dimerized Si(100)-(2×1) slab with one Si–NH$_2$ and one Si–H bond per dimer (all Si–NH$_2$ on the same side of the row), band of the antisymmetric deformation of CH3 bonded to C (mixed with the antisymmetric deformation of CH3 bonded to N; scissor of CH2 bonded to C and N; 7 modes per cell) at the reacting site after the step N-H* + Hf(NEtMe)4 → N-Hf(NEtMe)3* + HNEtMe, simulation cell of 1.2 nm² by rev-vdW-DF2 (remark: the product may have lower forms) -> harmonic wavenumber (intensity-weighted mean) 1441 cm-1
zinc blende ZnS in F-43m, fluorine in an interstitial position (F$_{i}$) by DFT-HSE06 -> distance from the F atom to its nearest neighbour, S (charge +1) 1.69 Å
second transition state for Mo–O bond cleavage by aqueous F⁻ in the MoO$_3$ cluster model MoO$_2$(OH)-OMoO$_2$OH, 3 further explicit waters, etchant at 1 mol/L, a path on which the metal first binds the new group; at this point: Mo-O breaks and H transfer by B3LYP-D4/C-PCM -> Mo-O distance (bond to the leaving group) 2.878 Å, magnitude of the imaginary frequency 620 cm-1
amorphous multicomponent oxide with In, Ga and Zn cations in a mole ratio of 1:2:1, 13 non-hydroxyl O atoms (those within 4 Å of the defect) at interstitial H (charge -1; as a hydroxyl; nearest metals Zn at 2.5 Å, Zn at 2.5 Å, Ga at 2.6 Å, Ga at 2.6 Å and Ga at 2.9 Å) by DFT-r2SCAN (remark: not checked against measurements; a learned potential made the glass; metals trap two of the electrons, and in HSE06 such forms are almost never as stable as charge +1; includes a lasting rearrangement of the glass; without the cell's charged background, about 0.2 eV higher per unit of positive charge) -> mean initial-state O 1s binding-energy shift (relative to the same atoms without the defect) 0.05 eV
reaction AlH2(Cp)* → AlH(Cp)* + H* on Al/Cu-terminated η2-CuAl(001) (axes b < c < a) by r2SCAN+rVV10//rev-vdW-DF2 (remark: this method puts whole depositions too far uphill) -> reaction energy (each species adsorbed separately) 0.42 eV
Cu in Fm-3m, Co randomly substituted for Cu, 2.9 defects per 100 lattice sites, initialized ferromagnetically by DFT-PBEsol (remark: a cell was relaxed with other moments than it ended with) -> typical distance from Co to the nearest Co 3.92 Å, typical distance from Co to the nearest Cu 2.48 Å, typical distance from Cu to the nearest Cu 2.50 Å
the reaction SiH2I2* → SiHI2* + H* on Co/Si-terminated CoSi(100) precovered with 3.4 CO per nm², 1.17 nm² cell by r2SCAN+rVV10//rev-vdW-DF2 (remark: the same calculation in rev-vdW-DF2 missed its lab check on clean surfaces' barriers; an adsorbed state may be short-lived; the slab's lower magnetic state isn't used) -> activation barrier from the adsorbed reactant 0.27 eV
w-AlN, calcium atom occupying an aluminum lattice site neighboring a vacant nitrogen site (Ca$_{Al}$–Va$_{N}$), charge -1, spin 1/2, about C1 symmetry, nucleus: N with 4 Al at 1.91 to 1.92 Å and 1 Ca at 2.95 Å, 1.92 Å from the atom with the most spin by PBEsol on HSE06 geometries -> isotropic ¹⁴N hyperfine coupling a 22.6 MHz, axial ¹⁴N hyperfine coupling b (A∥ = a + 2b) 1.91 MHz, quadrupole coupling eQVzz/h of ¹⁴N 0.17 MHz, net spin on the atom (in its Voronoi cell) 0.047 electrons
CoSi2 in Fm-3m, dissolved Re, rich limits set by the pure elements or spontaneous vacancies, ignoring other compounds by optB86b-vdW on r2SCAN geometries (remark: not checked against measurements) -> equilibrium activation energy of diffusion as an interstitial, from its most stable site (Co-rich) 3.35 eV, equilibrium activation energy of diffusion as an interstitial, from its most stable site (Si-rich) 2.87 eV
hydroxylated α-cristobalite SiO$_2$(101) (single silanols, 4.9 OH/nm²), reaction O-SiF3* + H2O → O-SiF2(OH)* + HF (co-reactant's ligand exchange; following O-H* + SiF4 → O-SiF3* + HF; the grafted Si is bonded to one O of the surface), simulation cell of area 1.63 nm² by HSE06-D3(BJ)//r2SCAN+rVV10 (remark: r2SCAN+rVV10 missed its lab check on barriers; a higher saddle may lie on the way) -> activation barrier (from the adsorbed state) 0.88 eV, transition-state energy (relative to the separated reactants) 0.15 eV, reverse barrier (from the adsorbed products) 0.70 eV, overall barrier (largest rise from any state to a later one, desorption included) 0.88 eV
alpha-Al2O3 in R-3c, vanadium (V, which isn't a vacancy) on Al's site, charge +1, spin 1/2, about C1 symmetry, nucleus: O with 3 Al at 1.87 to 2.00 Å and 1 V at 2.00 Å, 2.0 Å from the atom with the most spin by PBEsol on HSE06 geometries -> isotropic ¹⁷O hyperfine coupling a -0.07 MHz, axial ¹⁷O hyperfine coupling b (A∥ = a + 2b) -3.47 MHz, quadrupole coupling eQVzz/h of ¹⁷O 2.67 MHz, net spin on the atom (in its Voronoi cell) 0.018 electrons
YAG (Y$_3$Al$_5$O$_{12}$), palladium in an interstitial position (Pd$_{i}$) by DD-RSH-CAM (remark: a lower state may be missing; this method missed its lab check on levels) -> zero phonon line (electron capture at charge +2) 4.53 eV, relaxation energy (electron capture at charge +2) 2.28 eV, emission peak if radiative (electron capture at charge +2) 2.25 eV, emission width at 300 K (electron capture at charge +2) 0.96 eV
Sn in I4$_1$/amd, β-tin-type (A5) structure, tensile loading along [001] with all remaining stresses relaxed to zero by RPBE (remark: not checked against measurements; in r2SCAN an instability sets in before the peak) -> engineering tensile strain at the peak stress 15 %
reaction Hf(N(CH3)2)(NH2)(Cp)* → Hf(NH2)(Cp)* + N(CH3)2* on Hf/N-terminated HfN(100) by harmonic transition-state theory on RPBE//rev-vdW-DF2 -> log10 of the forward rate constant in s⁻¹ (200 °C) 1.8, log10 of the forward rate constant in s⁻¹ (300 °C) 3.8, log10 of the forward rate constant in s⁻¹ (400 °C) 5.2, log10 of the backward rate constant in s⁻¹ (300 °C, per site at unit coverages) 2.6
Si diffusion along the Σ7 (21-30)[0001] symmetric tilt grain boundary in hcp Ru by DFT-r2SCAN (remark: this method missed its lab check) -> energy of the substitutional Si above the most stable state of Si there 0.00 eV, energy of the pair of substitutional Si and a vacancy on Ru sites above the most stable state of Si there 0.69 eV, energy of the Si interstitial or interstitialcy above the most stable state of Si there 0.90 eV
Co in P6$_3$/mmc, cleavage fracture on a (0001) plane decorated with Au_Co substitutional defects, Au at the cleaved surface after relaxation, Au areal density 4.78 nm⁻², i.e. 1 per 4 in-plane primitive cells, uncharged cell, interlayer spacing 1.98 Å at the cut by DFT-PBEsol -> Bader charge of Au -0.58 e, shortest Au-Co distance 2.498 Å, height of Au above the outermost host atom 0.45 Å, magnetic moment of Au 0.08 μB
GaN in F-43m, under (111)[1-10] shear, all other stress components relaxed by RPBE -> true shear stress (at 38.5% shear strain) 16.4 GPa, true shear stress (at 40.2% shear strain) 16.1 GPa, true shear stress (at 42% shear strain) 15.4 GPa
HfO2/SiO2 on Si0.5Ge0.5(001) strained to Si, Si dangling bond (backed by one Ge, one O and one Si) with P in place of the Si (charge 0; 0.5 Å into the Si0.5Ge0.5 from the Si0.5Ge0.5/SiO2 interface at the channel's upper face; nearest its centre are P at 0.0 Å, O at 1.7 Å and Si at 2.3 Å) in a stack by PBEsol on HSE06 geometries (remark: atoms' shifts narrowly missed their lab check; one small model of the interface; the alloy is an ordered stand-in) -> initial-state Si 2p binding-energy shift caused by the defect (mean over 2 atoms 3.9 Å from the defect's centre, the higher in value of 2 sorts there) 0.04 eV
polar Pca2₁ phase of Hf$_{0.25}$Zr$_{0.75}$O$_2$ with 6.25 cat.% Gd and compensating vacancies on 1.56% of O sites, stress-free, one Zr$_{23}$Hf$_7$Gd$_2$O$_{63}$ SQS, homogeneous ferroelectric reversal along the tetragonal-mediated path by r2SCAN+rVV10 (remark: 4f levels left out) -> volume per cation site (at the transition state) 34.16 Å³, calculated band gap (at the transition state) 4.07 eV
near-interface Si dangling bond with three O neighbours in SiO$_2$/Si(001) (model 2), 2.6 Å into the amorphous SiO2 from interface 1, total charge 0, reaction: Si-Cl + H2O → Si-OH + HCl by RPBE + transition-state theory with a kT/h prefactor (remark: one path at one site in one model; not checked against measurements) -> log10 of the zero-point-corrected forward rate per second (at 125 °C) -2.9, log10 of the zero-point-corrected forward rate per second (at 400 °C) 3.8, log10 of the zero-point-corrected reverse rate per second (at 125 °C) -11.7, log10 of the zero-point-corrected reverse rate per second (at 400 °C) -1.4
the reactant complex of the gas-phase protolysis HfCl4 + (CH3)2NNH2 → Hf(CH3N(CH3)NH)Cl3 + HCl, singlet by r2SCAN-D4//ωB97X-D3(BJ) (remark: not checked against measurements) -> enthalpy at 298 K relative to the separated reactants -101.6 kJ/mol
C diffusion along the coincidence interface of Cu(111) with two sheets of graphene, near-coincidence match of 12:13 surface cells, in-plane rotation 16.1°, misfit accommodated by straining graphene -1.5% and -1.5% by rev-vdW-DF2 (remark: the same calculation in r2SCAN missed its lab check; an idealized interface) -> segregation energy from its most stable site in bulk Cu (negative if bound) -0.19 eV
reaction 1/2 [ScI3]2(g) + 5/2 SiH3CH3(g) → ScSi(s) + 3/2 SiI2(g) + 5/2 H2(g) + 5/2 CH4(g) by ωB97M(2) with measured sublimation enthalpies and rev-vdW-DF2's formation energy of the solid (remark: the same calculation in ωB97M-V missed its lab check) -> reaction enthalpy at 298 K 2.77 eV
amorphous multicomponent oxide with In, Ga and Zn cations in a mole ratio of 4:2:3, O atom (bonded to 1 In, 1 Ga and 1 Zn; 3.67 Å from the defect) at an O vacancy holding one H (charge -1; as H on metal; the missing O was bonded to 2 In and 1 Ga; nearest metals In at 1.8 Å, In at 1.8 Å, Ga at 2.1 Å, In at 3.1 Å and Ga at 3.2 Å) by DFT-r2SCAN (remark: such values missed their lab check; a learned potential made the glass; it may ionize in a larger cell; metals trap two of the electrons, and in HSE06 such forms are almost never as stable as charge +1) -> quadrupole coupling C_Q of ¹⁷O 4.19 MHz, field-gradient asymmetry η 0.45
gaseous GaCl3(CO), name: carbonyltrichlorogallium by G0W0@ωB97X-D3(BJ)//ωB97X-D3(BJ) (remark: not checked against measurements) -> binding energy of occupied level 2 (counted from the highest, with levels of like energy grouped) 12.1 eV, binding energy of occupied level 3 (counted from the highest, with levels of like energy grouped) 12.3 eV, binding energy of occupied level 4 (counted from the highest, with levels of like energy grouped) 13.5 eV, binding energy of occupied level 5 (counted from the highest, with levels of like energy grouped) 15.1 eV, binding energy of occupied level 6 (counted from the highest, with levels of like energy grouped) 17.6 eV, binding energy of occupied level 7 (counted from the highest, with levels of like energy grouped) 18.6 eV
polar orthorhombic (Pca21) Hf0.75Zr0.25O2 with Al on 6.25% of the cation sites and compensating vacancies on 1.56% of the O sites, stress-free, one quasi-random Hf23Zr7Al2O63 cell, lowest unconstrained path found for polarization reversal in 32 formula units by HSE06 on r2SCAN+rVV10 geometries -> calculated band gap (at the transition state) 5.26 eV
H-terminated Ge(111) (one H per top Ge atom) with 0.8 H per nm² replaced by F, cell area 1.25 nm² by RPBE//r2SCAN+rVV10 (remark: r2SCAN+rVV10 missed its lab check on level shifts) -> shift of the vacuum level from the unmodified surface (against the potential deep in the slab) 0.29 eV
a shorted capacitor of tetragonal (P4mm) KNbO3 (001) between Co-ended CoAl(001) electrodes, 16 cation planes thick, ending in NbO2 below and KO above, CsCl-type CoAl strained to fit the film, abrupt single-domain model, polarized toward the top interface, reached by spontaneous reversal from the opposite polarity by PBEsol on r2SCAN+rVV10 geometries (remark: the same calculation in HSE06 missed its lab check; sensitive to the k-mesh; carriers spilled into the film in r2SCAN+rVV10, so barriers and fields reflect a pinned band edge, not the interface) -> electron barrier (interface that the polarization points away from) 0.26 eV, electron barrier (interface that the polarization points toward) -0.23 eV, hole barrier (interface that the polarization points away from) 1.29 eV, hole barrier (interface that the polarization points toward) 1.77 eV
Se-doped 3C-SiC (F-43m) with 3.12% of the Si sites substituted (1.5×10²¹ cm⁻³), ordered array of charge-neutral dopants, undoped r2SCAN cell parameters, dopant point group -43m by DFT-r2SCAN (remark: not checked against measurements; another form is close in energy, and other methods may prefer it) -> change from spin-orbit coupling in the Fermi level's depth in the band (undoped host with as many electrons in rigid bands) 0.000 eV
amorphous In-Ga oxide (In:Ga = 3:1), In atom (with a share of the trapped electrons; neighbours O at 2.09, 2.15 and 2.32 Å; nearest metal In at 2.85 Å; 3.81 Å from the defect) at interstitial H (charge -1; as a hydroxyl; nearest metals In at 2.5 Å, In at 2.5 Å, In at 2.6 Å, In at 2.8 Å and In at 3.2 Å) by DFT-r2SCAN (remark: a learned potential made the glass; metals trap two of the electrons, and in HSE06 such forms are almost never as stable as charge +1; includes a lasting rearrangement of the glass) -> gain of s electrons in the atom's sphere (relative to the same atom without the defect) 0.19
In-Ga-O in the amorphous phase (In:Ga at. ratio 1:5), Ga atom (neighbours O at 1.86, 1.91, 2.06 and 2.12 Å; H at 1.58 Å; nearest metal Ga at 3.17 Å; 1.58 Å from the defect) at an O vacancy holding one H (charge -1; as H on metal; the missing O was bonded to 3 Ga; nearest metals Ga at 1.6 Å, Ga at 1.8 Å, Ga at 2.5 Å, Ga at 3.4 Å and Ga at 3.6 Å) by r2SCAN ΔSCF (remark: not checked against measurements; a learned potential made the glass; metals trap two of the electrons, and in HSE06 such forms are almost never as stable as charge +1; without the cell's charged background, about 0.2 eV higher per unit of positive charge) -> core-level Ga 2p binding-energy shift (relative to its element's mean in the defect-free film) 0.08 eV
hexagonal La$_2$O$_3$ in P-3m1, nitrogen atom occupying an oxygen lattice site neighboring a vacant oxygen site (N$_{O}$–Va$_{O}$), charge 0, spin 1/2, on the O site with 6 La at a mean 2.73 Å and the O site with 4 La at a mean 2.39 Å, about Cs symmetry, nucleus: La with 6 O at 2.36 to 2.85 Å and 1 N at 2.41 Å, 5.49 Å from the atom with the most spin by PBEsol on HSE06 geometries -> net spin on the atom (in its Voronoi cell) 0.001 electrons